Computed values

formula & symmetry & case & method & remark & DOS near E$_F$ (about ±0.2 eV) [states/eV per atom] & spin polarisation near the Fermi level [%] & largest local spin magnetic moment μ$_{spin}$ [μB] \\
\hline
(110) tetragonal VMn$_2$Zn surface & P4/mmm & slab thickness = 6.2 Å & DFT (r2SCAN) & doubtful & 0.604 & -20.55 & 3.826 \\